Calculations on a surface Hf atom (bonded to 6 O, and to F of the adsorbate; 1.6 Å below the adsorbate-free surface's top heavy atom; one of 2 alike) beside intact adsorbed TaF5 on hydroxylated monoclinic HfO2(-111), with 2.3 terminal OH and 2.3 bridging OH per nm² (coverage 0.76 per nm²) with r²SCAN ΔSCF on r²SCAN+rVV10 geometries (remark: its lab check passed, but had no case like this; partly dissociated, with a bond stretched by over 18%; its calibration, in a metal, may not carry over; a bond of the surface opens; less sure for a transition metal in a compound) yield a Hf 4f7/2 binding energy (referenced to the vacuum level of the adsorbate-free surface, calibrated to one measured line) of 21.72 eV.